Calculations on ordered Ga0.8Al0.2P (space group R3m) (sheared by +2.25% between the [11-20] and [1-100] axes) with PET-OMat-S+D3(BJ) (machine-learned potential) yield a strain energy per atom of 1.816 meV atom⁻¹ and a shearing stress (τ) of 1.242 GPa. With HSE06, we obtain for W2MoSi6 (space group C222) (-1.5% uniaxial strain along [001]) (remark: doubtful: it includes the strain energy of another functional's geometry) a strain energy per atom of 0.575 meV atom⁻¹. Calculations on ordered Ge0.5Si0.5O2 (space group P2/c) (ε_biax = +2% in the (001) plane) with PET-OMAD-S (machine-learned potential) yield a strain energy per atom of 10.27 meV atom⁻¹ and a ⟨σ_∥⟩ (tension positive) of 9.344 GPa. With PET-OMat-S (machine-learned potential), we obtain for CdPbGeS4 (space group I-4) (+2.4% equibiaxial strain in (001), other strain components zero) a strain energy per atom of 6.098 meV atom⁻¹ and a ⟨σ_∥⟩ (tension positive) of 1.351 GPa. Calculations on WSeTe (space group P63mc) (ε_biax = -1.5% in the (0001) plane) with r2SCAN+D3(BJ) yield a strain energy per atom of 6.500 meV atom⁻¹ and a ⟨σ_∥⟩ (tension positive) of -3.120 GPa. With PBEsol, we obtain for zinc-blende CdO (ε_biax = -0.75% in the (001) plane) a strain energy per atom of 0.205 meV atom⁻¹ and a ⟨σ_∥⟩ (tension positive) of -0.270 GPa. Calculations on Al2GaB3N6 (space group Cm) (under uniaxial strain of -0.75% in the [010] direction) with SevenNet-l3i5+D3(BJ) (machine-learned potential) yield a strain energy per atom of 0.716 meV atom⁻¹ and a stress along the uniaxial loading direction (positive for tension) of -3.564 GPa. Calculations on Ti2SiGe (space group C2/m) (-3.6% biaxial strain in the (010) plane) with MACE-MPA-0 (machine-learned potential) yield a strain energy per atom of 23.69 meV atom⁻¹ and a ⟨σ_∥⟩ (tension positive) of -6.973 GPa. Calculations on ordered Ge0.25Si0.75O2 (space group P-4) (ε_biax = +1.5% in the (001) plane) with PW91 yield a strain energy per atom of 0.829 meV atom⁻¹ and a ⟨σ_∥⟩ (tension positive) of 0.613 GPa. Calculations on TiTaSi4 (space group F222) (-4.5% biaxial strain in the (001) plane) with SevenNet-l3i5 (machine-learned potential) yield a strain energy per atom of 54.79 meV atom⁻¹ and a ⟨σ_∥⟩ (tension positive) of -14.71 GPa. With MACE-MPA-0 (machine-learned potential), we obtain for MgCuZn4O6 (space group P3m1) (-3% biaxial strain in the (0001) plane) a strain energy per atom of 14.90 meV atom⁻¹ and a ⟨σ_∥⟩ (tension positive) of -6.623 GPa. Calculations on ordered NaTa0.5Nb0.5O3 (space group P4/m) (ε_biax = +3% in the (001) plane) with PET-OMAD-S (machine-learned potential) yield a strain energy per atom of 17.05 meV atom⁻¹ and a ⟨σ_∥⟩ (tension positive) of 7.224 GPa. Calculations on Sn3GeO8 (space group I-42m) (+1.2% biaxial strain in the (001) plane) with PBEsol yield a strain energy per atom of 3.928 meV atom⁻¹ and a ⟨σ_∥⟩ (tension positive) of 4.789 GPa. With GFN1-xTB (tight binding), we obtain for ordered AlP0.875As0.125 (space group Pmm2) (under uniaxial strain of -1% in the [010] direction) a strain energy per atom of 0.654 meV atom⁻¹ and a stress along the uniaxial loading direction (positive for tension) of -1.005 GPa. Calculations on ordered Mg0.6Zn0.4O (space group R-3m) (ε_biax = -4.5% in the (0001) plane) with rigid-ion Morse (force field) yield a strain energy per atom of 48.37 meV atom⁻¹ and a ⟨σ_∥⟩ (tension positive) of -19.92 GPa. Calculations on SnGa2Cd3O8 (space group Cm) (ε_biax = -1.2% in the (001) plane) with SevenNet-0 (machine-learned potential) yield a strain energy per atom of 1.942 meV atom⁻¹ and a ⟨σ_∥⟩ (tension positive) of -1.931 GPa. With PBE0+D4, we obtain for CaNa2NI (space group P4/mmm) (under uniaxial strain of +1.5% in the [100] direction) (remark: doubtful: it includes the strain energy of another functional's geometry) a strain energy per atom of 2.968 meV atom⁻¹. Calculations on ordered Si2.5Ge0.5C2 (space group Cm) (ε_biax = +2.4% in the (001) plane) with PBEsol (remark: doubtful) yield a strain energy per atom of 13.11 meV atom⁻¹. Calculations on PbMo6S8 (space group R-3) (ε_biax = +1.2% in the (0001) plane) with PBEsol yield a strain energy per atom of 2.141 meV atom⁻¹ and a ⟨σ_∥⟩ (tension positive) of 1.576 GPa. Calculations on Ba4ScSbTa2O12 (space group P4/mmm) (+1% uniaxial strain along [110]) with SevenNet-0 (machine-learned potential) yield a strain energy per atom of 0.957 meV atom⁻¹ and a stress along the uniaxial loading direction (positive for tension) of 2.019 GPa. With PET-OMat-S (machine-learned potential), we obtain for LaNi3 (space group R-3m) (+1% uniaxial strain along [1-100]) a strain energy per atom of 0.476 meV atom⁻¹ and a stress along the uniaxial loading direction (positive for tension) of 1.003 GPa. Calculations on TiCo2PtSi4 (space group Pm) (-2% uniaxial strain along [100]) with PET-OMat-S (machine-learned potential) yield a strain energy per atom of 1.823 meV atom⁻¹ and a stress along the uniaxial loading direction (positive for tension) of -2.055 GPa. With EAM (force field), we obtain for MoW2Ta2 (space group Fmm2) (uniaxial ε_[001] = -2.4%, ε_⊥ = 0) a strain energy per atom of 12.34 meV atom⁻¹ and a stress along the uniaxial loading direction (positive for tension) of -10.14 GPa. Calculations on cubic ZnS (ε_biax = +3% in the (001) plane) with Stillinger-Weber (force field) yield a strain energy per atom of 9.233 meV atom⁻¹ and a ⟨σ_∥⟩ (tension positive) of 2.627 GPa.